First-principles data

When GaAl3P4 (gallium aluminum phosphide) (P-43m) is calculated with HSE06, the volume is 20.5 Å³/atom.
We ran HSE06 with spin-orbit coupling where it matters, averaged at 300 K, over all directions on Cu2BeSiTe4 (I-42m) and found that its mean hole mass in HSE06 is 0.32 mₑ.
When Sr3Ga2As4 (strontium gallium arsenide) (C2/c) is calculated with r2SCAN, the formation energy is -1.06 eV/atom.
We ran r2SCAN on the (001) face of Hf4ZrN5 (hafnium zirconium nitride) (I4/m) and found that its surface energy is 1.63 J/m2.